First-principles data

formula	symmetry	case	method	remark	result
RuFeTe2Se2	P2/m	+1% biaxial strain in the (100) plane	r2SCAN	doubtful; without LO-TO splitting	highest optical phonon frequency at Γ 289 cm⁻¹
GeHf5N8	Pm	-	PBE	-	V/N 15.7 Å^3/atom
CuAu-ordered Ga2PAs	P-4m2	+1% uniaxial strain along [001], other dimensions held	PBEsol	doubtful	total (electronic + ionic) dielectric constant 14.5
cubic elpasolite CLLB	-	-	r2SCAN	-	ΔHf -2.23 eV atom⁻¹